Simulation summary

Compound & Symmetry & System & Functional & Remark & Result \\
\hline
antipolar o-HfO2 (Pbca) with 3.12% of cation sites occupied by Mg and 3.12% by W & - & 0 GPa, Hf30MgWO64 quasirandom supercell, single configuration & LDA & not checked against measurements & shortest edge of the pseudocubic cell 4.941 Å; middle edge of the pseudocubic cell 4.996 Å; longest edge of the pseudocubic cell 5.167 Å \\
shorted metal-ferroelectric-metal structure of Pca2_1 ZrO2(111) with Ru(0001) as top and bottom electrodes & - & 6 cation planes thick, hcp Ru strained to fit the film, abrupt single-domain model, polarization counted from cubic fluorite, with 1/2 O removed and 1/2 F added for each outermost cation at its top interface, polarized toward the top interface & HSE06 band edges on the r2SCAN+rVV10 line-up & this method missed its lab check & electron barrier (interface that the polarization points away from) 2.00 eV; electron barrier (interface that the polarization points toward) 2.15 eV; hole barrier (interface that the polarization points away from) 3.49 eV; hole barrier (interface that the polarization points toward) 3.34 eV \\
interfacial Zr in the Al(111)/Ti-TiN(111) coincidence interface (Ti-terminated TiN) & - & solute on the most open Al site, one per 0.90 nm², 13:12 cell match, 16.1° rotation, TiN strain -1.7% and -1.7% & r²SCAN & not checked against measurements; an idealized interface, with no sites tried inside the TiN; may depend on the cell's size & segregation energy from a substitutional site in bulk Al (negative if bound) 0.64 eV \\
low quartz (silica) & - & N dopant on an O site paired with a Li interstitial defect, charge +1, spin 1/2, about C1 symmetry, nucleus: Si with 3 O at 1.59 to 1.64 Å, 1 N at 1.72 Å and 1 Li at 2.58 Å, 1.72 Å from the atom with the most spin & r2SCAN on HSE06 geometries & the isotropic part lacks core polarization & isotropic ²⁹Si hyperfine coupling a 37.9 MHz; axial ²⁹Si hyperfine coupling b (A∥ = a + 2b) -0.57 MHz \\
SiO2 on polar 4H-SiC surfaces & - & C atom (bonded to 1 H at 1.09 Å and 3 Si at 1.85 to 1.86 Å; bonded to the added H; 3.9 Å into the 4H-SiC from the interface at the Si face (0001) of 4H-SiC) at a Si vacancy with added 2 H (charge -2; 3.4 Å into the 4H-SiC from the interface at the Si face (0001) of 4H-SiC) in a stack & r2SCAN ΔSCF on HSE06 geometries & atoms' shifts narrowly missed their lab check; one small model of the interface & core-level C 1s binding-energy shift (relative to the mean line inside the 4H-SiC without the defect) -0.99 eV \\
N2 on Ru(0001) with 2.0 preadsorbed CH2CHCHCH2 per nm² & - & slab area 1.02 × 10⁻¹⁴ cm² per cell & RPBE//rev-vdW-DF2 & the same calculation in rev-vdW-DF2 missed its lab check on clean surfaces & adsorption energy (negative if bound) -0.34 eV; change in adsorption energy from the clean surface (positive if weaker) -0.03 eV \\
excess Pd atom in non-crystalline Si3N4 & - & EF halfway between the valence and conduction band edges & r²SCAN & not checked against measurements; a learned potential made the glass; the guest binds to a flaw of the glass in some cells & most stable charge state 0.00 e \\
aqueous cleavage of the Ge-Ge bond of GeH2(OH)-GeH3 (a cluster model of germanium) by acid hydrolysis with H3O⁺ & - & 3 extra explicit H2O, [etchant] = 1 M, direct route, no adduct & PBE0-D3(BJ)/SMD//B3LYP-D4 & this method missed its lab check; probably too high, as the hydronium must stay beside the bond; ωB97M-V's barriers for Ge and SiGe are far above those from measured etch rates & Gibbs energy barrier at 25 °C (largest rise from the reactants or any minimum reached first) 177.7 kJ/mol; log10 of the Eyring rate per bond in s⁻¹ (25 °C, 1 mol/L of etchant) -18.3 \\
Hf(NMe2)4 adsorbed on diamond(111), with one H on each top C atom & - & undissociated, 1.14 molecules/nm² & rev-vdW-DF2//r2SCAN+rVV10 & not checked against measurements & adsorption energy (negative if bound) -0.65 eV \\
amorphous In-Ga-Zn oxide (In:Ga:Zn = 2:1:1) & - & In atom (with a share of the trapped electrons; neighbours O at 2.12, 2.14, 2.16 and 2.45 Å; nearest metal Zn at 2.75 Å; 3.15 Å from the defect) at interstitial H (charge -1; as a hydroxyl; nearest metals Zn at 2.4 Å, Zn at 2.4 Å, Ga at 2.8 Å, In at 2.9 Å and Ga at 3.0 Å) & r²SCAN & not checked against measurements; a learned potential made the glass; it may ionize in a larger cell; metals trap two of the electrons, and in HSE06 such forms are almost never as stable as charge +1; without the cell's charged background, about 0.2 eV higher per unit of positive charge; with the core hole its sign may differ & initial-state In 1s binding-energy shift (relative to its element's mean in the defect-free film) 0.29 eV; initial-state In 1s binding-energy shift (relative to the same atom without the defect) 0.32 eV \\
HfC (hafnium carbide) & Fm-3m, No. 225 & Co in solid solution, element-rich limits at μi = μi(pure element) or where a vacancy formation energy reaches zero, other compounds neglected & RPBE on r2SCAN geometries & not checked against measurements & equilibrium activation energy of diffusion as an interstitial, from its most stable site (Hf-rich) 2.91 eV; equilibrium activation energy of diffusion as an interstitial, from its most stable site (C-rich) 3.13 eV \\
amorphous In2O3 & - & O atom (bonded to 3 In; 2.80 Å from the defect) at interstitial H (charge -1; as a hydroxyl; nearest metals In at 2.6 Å, In at 2.7 Å, In at 2.7 Å, In at 2.9 Å and In at 3.5 Å) & LAK on r2SCAN geometries & such values missed their lab check; a learned potential made the glass; it may ionize in a larger cell; metals trap two of the electrons, and in HSE06 such forms are almost never as stable as charge +1; includes a lasting rearrangement of the glass & quadrupole coupling C_Q of ¹⁷O -4.07 MHz \\